First-principles data

Sc/ZnS(001) by r²SCAN → interface energy -3.06 J/m²